First-principles data

Task: estimate the r2SCAN result for MgYPt₂Si₂ (112̄0) in P3̄m1, No. 164 (thickness t = 4.2 Å).
Answer: mean nearest-neighbour (NN) spacing 2.554 Å, z_max − z_min of the slab's atomic positions 2.668 Å and smallest interatomic separation 2.414 Å

Q: What does PBEsol give for CoNiCu₄ (010) in Cm, No. 8 (thickness t = 3.7 Å)?
A: The mean nearest-neighbour (NN) spacing is 2.359 Å, the z_max − z_min of the slab's atomic positions is 2.424 Å and the smallest interatomic separation is 2.109 Å.

Q: What does r2SCAN give for Pd₅Ag₃ (110) in Fmmm, No. 69 (thickness t = 11.4 Å)?
A: The mean nearest-neighbour (NN) spacing is 2.755 Å, the z_max − z_min of the slab's atomic positions is 9.327 Å and the smallest interatomic separation is 2.718 Å.

Q: What does r2SCAN give for the (0001) surface of La3Co3Bi in P63/m (8.5 Å film)?
A: The mean nearest-neighbour (NN) spacing is 2.362 Å, the z_max − z_min of the slab's atomic positions is 6.703 Å and the smallest interatomic separation is 2.076 Å.

Task: estimate the PBEsol result for a (100)-oriented slab of SrMg₂PtGa (thickness ~9 Å, In replacing the outermost Ga atoms).
Answer: mean nearest-neighbour (NN) spacing 2.698 Å, height difference Δz between the highest and lowest atoms 7.290 Å and dNN between a substituted site and the rest of the film 2.612 Å

Task: estimate the PBEsol result for HfCrN (100) in P4/nmm, No. 129 (thickness t = 6.2 Å).
Answer: mean nearest-neighbour (NN) spacing 2.029 Å, z_max − z_min of the slab's atomic positions 4.807 Å and smallest interatomic separation 1.955 Å

Task: estimate the r2SCAN result for Hf₃RhS₆ (112̄0) in R3̄, No. 148 (thickness t = 9.1 Å).
Answer: mean nearest-neighbour (NN) spacing 2.428 Å, z_max − z_min of the slab's atomic positions 9.037 Å and smallest interatomic separation 2.349 Å

Task: estimate the r2SCAN result for the (110) surface of Rb2RhCo2S4 in Fmmm (7.4 Å film).
Answer: mean nearest-neighbour (NN) spacing 2.436 Å, z_max − z_min of the slab's atomic positions 6.492 Å and smallest interatomic separation 2.117 Å

Q: What does r2SCAN give for the (101) surface of BaLa4 in I4/mmm (3.7 Å film)?
A: The mean nearest-neighbour (NN) spacing is 3.464 Å, the z_max − z_min of the slab's atomic positions is 2.800 Å and the smallest interatomic separation is 3.376 Å.

Task: estimate the HSE06 result for RbKCl₂ (110) in Fm3̄m, No. 225 (thickness t = 10.8 Å).
Answer: mean nearest-neighbour (NN) spacing 3.288 Å, z_max − z_min of the slab's atomic positions 8.383 Å and smallest interatomic separation 3.217 Å

Task: estimate the PBEsol result for PdNi (001) in C2/m, No. 12 (thickness t = 17.3 Å).
Answer: mean nearest-neighbour (NN) spacing 2.503 Å, z_max − z_min of the slab's atomic positions 15.80 Å and smallest interatomic separation 2.453 Å

Task: estimate the r2SCAN result for the (110) surface of Zr8Au in I4/mmm (13.5 Å film).
Answer: mean nearest-neighbour (NN) spacing 3.049 Å, z_max − z_min of the slab's atomic positions 11.16 Å and smallest interatomic separation 2.997 Å

Task: estimate the r2SCAN result for the (110) surface of WFe2Al in P4/mmm (12.1 Å film).
Answer: mean nearest-neighbour (NN) spacing 2.462 Å, z_max − z_min of the slab's atomic positions 10.56 Å and smallest interatomic separation 2.343 Å

Q: What does HSE06 give for the (11-20) surface of KCuTe in P-6m2 (19.7 Å film)?
A: The mean nearest-neighbour (NN) spacing is 2.847 Å, the z_max − z_min of the slab's atomic positions is 18.19 Å and the smallest interatomic separation is 2.430 Å.

Task: estimate the r2SCAN result for Ag₆ZnGa₅ (010) in C2/m, No. 12 (thickness t = 4.4 Å).
Answer: mean nearest-neighbour (NN) spacing 2.768 Å, z_max − z_min of the slab's atomic positions 3.146 Å and smallest interatomic separation 2.752 Å

Task: estimate the r2SCAN result for HfAu₅ (100) in C2/m, No. 12 (thickness t = 13.2 Å).
Answer: mean nearest-neighbour (NN) spacing 2.840 Å, z_max − z_min of the slab's atomic positions 11.76 Å and smallest interatomic separation 2.796 Å

Task: estimate the PBEsol result for AlB2-type chromium diboride (101̄1) (thickness t = 9.6 Å).
Answer: mean nearest-neighbour (NN) spacing 1.838 Å, z_max − z_min of the slab's atomic positions 8.254 Å and smallest interatomic separation 1.647 Å

Q: What does r2SCAN give for La₂Pd₆B (0001) in R3̄m, No. 166 (thickness t = 15.4 Å)?
A: The mean nearest-neighbour (NN) spacing is 2.342 Å, the z_max − z_min of the slab's atomic positions is 13.35 Å and the smallest interatomic separation is 2.131 Å.

Task: estimate the r2SCAN result for Ag₈Cu (001) in C2/m, No. 12 (thickness t = 10.7 Å).
Answer: mean nearest-neighbour (NN) spacing 2.758 Å, z_max − z_min of the slab's atomic positions 9.319 Å and smallest interatomic separation 2.725 Å

Task: estimate the r2SCAN result for Sc₃Pd₂Al₃Si (101̄0) in P6̄2m, No. 189 (thickness t = 6.1 Å).
Answer: mean nearest-neighbour (NN) spacing 2.633 Å, z_max − z_min of the slab's atomic positions 4.658 Å and smallest interatomic separation 2.541 Å

Task: estimate the r2SCAN result for Zr₃TiN₄ (100) in I4/mmm, No. 139 (thickness t = 11.2 Å).
Answer: mean nearest-neighbour (NN) spacing 2.198 Å, z_max − z_min of the slab's atomic positions 9.149 Å and smallest interatomic separation 2.098 Å

Task: estimate the PBEsol result for a (110)-oriented slab of Sr₄Mg₃Zn₂ (thickness ≈ 8 Å, indices referred to the ordered cell, Ga substituted for the outermost Zn).
Answer: mean nearest-neighbour (NN) spacing 2.923 Å, height difference Δz between the highest and lowest atoms 7.054 Å and dNN between a substituted site and the rest of the film 2.582 Å

Q: What does r2SCAN give for Hg₂ZnSe₃ (112̄0) in P3m1, No. 156 (thickness t = 10.5 Å)?
A: The mean nearest-neighbour (NN) spacing is 2.525 Å, the z_max − z_min of the slab's atomic positions is 9.167 Å and the smallest interatomic separation is 2.393 Å.

Task: estimate the r2SCAN result for the (110) surface of Y8C4Bi in C2/m (6.9 Å film).
Answer: mean nearest-neighbour (NN) spacing 2.360 Å, z_max − z_min of the slab's atomic positions 5.928 Å and smallest interatomic separation 2.219 Å